Calculations on Cs₂HfCl₆ in #225 with DFT (PBE) yield a formation energy per atom of -2.07 eV/atom.